Simulation summary

## LiBa4Ag3 (Pmm2)
phonons alone in r2SCAN, at 300 K results
conduction-electron mean free path at room temperature calculated with r2SCAN plus any correction for spin-orbit interaction: 4.8 nm
electron-phonon resistivity ρe-ph at room temperature: 53.31 μΩ cm

## (0 1 0)-oriented Sc3CO2 surface (Immm)
r²SCAN results
WF: 1.65 eV

## (1 0 0)-oriented Zn2NiSeO6 surface (C2/c)
r2SCAN+U results
ionization energy: 6.62 eV

## GaV3O8 (Cm)
r2SCAN+U results
calculated density: 4.26 g/cm^3
ΔE vs. competing phases: 32 meV atom⁻¹

## KPt2S3 (R-3m)
HSE results
calculated min. direct gap: 2.12 eV
calculated E_gap with SO coupling: 2.03 eV

## Sr3As4 (Fdd2)
Boltzmann equation in r2SCAN results
off-diagonal fraction κOD/κL at room temperature (BTE, r2SCAN): 9.11 %
lattice thermal conductivity anisotropy ratio κ_max/κ_min at room temperature (BTE, r2SCAN): 1.11
r2SCAN BTE phonon thermal conductivity κph in the direction of poorest heat conduction at room temperature: 1.56 W/m-K
average phonon linewidth-to-frequency ratio at room temperature from the Boltzmann transport equation with r2SCAN: 1.78 %
average lattice thermal conductivity at room temperature (r2SCAN): 1.63 W/m-K

## Sc2BiAs (R-3m)
r2SCAN+rVV10 results
bulk modulus B0: 79 GPa

## delta-Lu6UO12
r²SCAN results
E_form: -3.80 eV per atom

## (1 0 0)-oriented Bi4Te5S surface (Cm)
r2SCAN+rVV10 results
surface energy γ: 0.15 J m-2

## Ag2MnSiS4 (I-4)
r²SCAN results
net spin moment: 0.00 μB per atom

## Zr3GeO8 (I-42m)
harmonic phonons in HSE06 (as a correction to r2SCAN's) results
rms vibrational amplitude of zirconium along a single axis at 298 K with the HSE06 hybrid functional: 0.061 Å
mean vibration frequency ⟨ω⟩ of zirconium atoms at the HSE06 level: 225 1/cm

## SnVO4 (I41md)
r²SCAN results
calculated density: 5.90 g/cm^3
ΔE vs. competing phases: 56 meV atom⁻¹
cohesion energy: 5.41 eV per atom

## Cu3As (Pm-3m)
r²SCAN results
net transport spin polarization along the majority-spin direction: 0.00 %
lowest intraband plasma frequency over all polarization directions: 7.54 eV
highest Drude plasma frequency along any direction: 7.54 eV
ρλ product: 8.9 10⁻¹⁶ Ω m²
resistivity–mean free path product along the most favorable axis: 8.9 10⁻¹⁶ Ω m²
ρλ along the worst axis: 8.9 10⁻¹⁶ Ω m²

## CuCrO2 (P63/mmc)
r2SCAN+U results
shear modulus μ: 57 GPa
modulus of elasticity in tension: 155 GPa

## V25O32 (P1)
r2SCAN+U, quasi-harmonic to first order results
orientation-averaged CLTE at room temperature calculated with r²SCAN+U: 6.4 10⁻⁶/K
linear expansion coefficient α averaged over 300–1000 K using r2SCAN with a Hubbard U correction: 8.0 10⁻⁶/K
average Grüneisen parameter at room temperature (r2SCAN+U): 1.089
r2SCAN+U thermal pressure coefficient at room temperature: 3.30 MPa/K

## Cu2BS3 (Cmc21)
r²SCAN results
calculated density: 4.26 g/cm^3
ΔE vs. competing phases: 18 meV atom⁻¹
cohesion energy: 4.21 eV per atom
total DOS at the Fermi energy: 0.66 per eV per atom

## Na3InS3 (C2/c)
HSE06 with spin-orbit coupling where it matters, at 300 K results
m*_DOS,h (HSE06): 2.22 mₑ

## (1 5 0)-oriented CaCuGa4 surface (Cmcm)
r²SCAN results
WF: 3.91 eV

## (1 1 1)-oriented cubic Lu2O3 surface
r²SCAN results
surface energy γ: 1.17 J m-2

## 1T-ZrSe2 (P-3m1)
vdW-DF3-opt2, for its lowest face results
surface energy γ: 0.18 J m-2
ionization potential of the surface: 5.71 eV

## RbAu3In4 (P4/mmm)
the Boltzmann equation for a metal (on r2SCAN's electron-phonon coupling, with PBEsol's spin-orbit correction) results
conduction-electron mean free path at room temperature calculated with r2SCAN plus any correction for spin-orbit interaction: 6.8 nm
phonon contribution to the electrical resistivity at room temperature at the r2SCAN level, with any spin-orbit coupling (SOC) correction included: 25.75 μΩ cm
r2SCAN resistivity of a square wire of width 8 nm at room temperature, including any spin-orbit correction: 34.9 μΩ cm
r2SCAN Drude scattering time τ of electrons at room temperature, including any SOC correction: 7.7 fs
electrical resistivity anisotropy ratio (max/min): 2.59
smallest principal value of the phonon-limited resistivity tensor at room temperature: 20.48 μΩ cm

## In3Se2S2 (C2/m), start: r²SCAN
G₀W₀@r2SCAN results
G0W0 electron lifetime at 2 eV: 4.7 fs
single-shot GW inelastic MFP of excited electrons at 2 eV: 2.0 nm
G0W0 hole lifetime at 2 eV: 14.5 fs
G0W0 hole inelastic mean free path at 2 eV: 4.6 nm
single-shot GW inelastic MFP of excited electrons at 5 eV: 1.3 nm

## (1 0 -1)-oriented Hf5TaC6 surface (C2/m)
r²SCAN results
surface energy γ: 1.79 J m-2

## MnPd2 (Pnma)
r²SCAN results
proportion of the positive part of the thermal expansion coefficient α at room temperature cancelled by phonons with Grüneisen parameter γ < 0, from the r2SCAN functional: 0.00 %
αV/3 at room temperature (r2SCAN, full QHA): 14.0 10⁻⁶/K

## CaTi2SnO6 (Pmn21), gap: G0W0, wavelength: 633, thickness: 500
G₀W₀@r2SCAN results
calculated G0W0 band gap used for the scissor correction of the spectrum: 2.66 eV

## Hg2GeSe4 (I-4)
AMSET without the carriers' screening of phonons (r2SCAN's bands fitted to HSE06's, with spin-orbit coupling) results
AMSET-calculated electron mobility μe at 600 K: 134 cm² V⁻¹ s⁻¹
maximum n-type power factor at 600 K (AMSET): 3.5 μW/(cm K²)
AMSET-predicted Seebeck coefficient α at 600 K for 10¹⁹ cm⁻³ electron doping: -142 μV K⁻¹
peak dimensionless figure of merit for electron carriers at 600 K with an assumed phonon thermal conductivity κph: 0.18
AMSET-calculated n-type mobility at 600 K along the axis with the second-highest mobility: 138 cm² V⁻¹ s⁻¹
intrinsic electron–polar-phonon scattering rate at 600 K: 93.5 per ps

## (1 1 0)-oriented MgPt8 surface (I4/mmm)
r²SCAN results
WF: 5.52 eV

## TaNb4Sb4 (I4/m)
r2SCAN+rVV10 results
calculated density: 9.09 g/cm^3
ΔE vs. competing phases: -20 meV atom⁻¹
cohesion energy: 5.55 eV per atom
total DOS at the Fermi energy: 0.42 per eV per atom

## GeSi2O6 (C2)
an optimally tuned hybrid with spin-orbit coupling results
calculated electronic band gap: 8.82 eV

## GeSbS (P-1)
r2SCAN+rVV10 results
bulk modulus B0: 21 GPa

## Zr6C2N (C2/m), (10-1) surface
r²SCAN results
surface energy γ: 1.71 J m-2

## SrBi3Fe3TiO12 (R3)
r2SCAN+U results
calculated density: 7.49 g/cm^3
ΔE vs. competing phases: 17 meV atom⁻¹